formula, case, theory, remark, result
180° DW on (010) in o-ZrO2 (Pca21), "tetragonal distortion pattern preserved, polar layers offset by half a unit cell, strain perpendicular to the polar axis of -3% along a and 0% along b", HSE06 on r2SCAN+rVV10 geometries, not checked against measurements, "domain wall energy density 233.8 mJ/m²; barrier for rigid one-step wall motion, O staying in its cation tetrahedron 30.7 mJ/m²"
(11-20) 180° domain wall in R3c LiTaO3, "Y wall, +2% biaxial strain perpendicular to the polar axis", r²SCAN, not checked against measurements, domain wall energy density 73.2 mJ/m²; domain-wall motion barrier per unit wall area 17.5 mJ/m²; polarisation difference between the two domains separated by the wall 114.5 μC cm⁻²